Computed values

formula & symmetry & measured & theory & T$_c$ obtained by solving the anisotropic Eliashberg equations [K] \\
\hline
La3S4 & I-43d & superconducting temperature 8.2 K (Th3P4 type) & anisotropic Eliashberg theory in PBEsol & 13.7 \\
C5 Mo1 Ti3 V1 & #160 & - & anisotropic Eliashberg theory in PBEsol & 4.3 \\
Pa1 Sn4 & #123 & - & anisotropic Eliashberg theory in PBEsol & 0.0 \\
Pb1 Pt1 & #194 & - & anisotropic Eliashberg theory in PBEsol & 3.1 \\